Computed values

At the PBE0 level, SrTiO3 (P4mm) shows a calculated largest energy gap near the Fermi level of 4.154 eV and a calculated highest occupied to lowest unoccupied eigenvalue gap of 4.154 eV. When SrTiO3 (perovskite) is measured, the band gap is 3.2 eV (approximate value).
At the GGA-PBEsol level, ordered Sn0.5Ge0.5 (R-3m) shows a V/N of 28.8 A^3/atom.
At the GGA-PBEsol level, a (1 0 0) slab of CoGe2RhV2 (Pmn2_1) (d_slab = 3.7 Å) shows an E_surf of 2.09 J/m².
According to SCAN, a (1 1 0) slab of BNaS2 (P2_1/c) (d_slab = 8.5 Å) (remark: doubtful: it includes the strain energy of another functional's geometry) has an E_surf of 0.33 J/m².
At the GGA-PBE level, the (11-20) surface of MnZnTe2 (R3m) (8.7 Å film) (remark: not the ground state) shows a CBM depth below vacuum of 4.27 eV.
At the GGA-PBEsol level, a (0 1 0) slab of ordered Hf0.5Ti0.5O2 (Pc) (d_slab = 14.8 Å) shows a calculated minimum vertical band gap of 2.978 eV.
According to GGA-PBEsol, Th-site La in Si2Tc2Th (I4/mmm) (+1.6% biaxial strain in the (001) plane (indexed on the ordered cell), 1 in 5) has a density of electronic states g(E) within roughly 0.4 eV on either side of the Fermi level of 0.865 states/eV per atom.
According to r²SCAN, a sheet of 1T-PtSe2 (P-3m1) (2 layers) has a calculated minimum vertical band gap of 0.944 eV.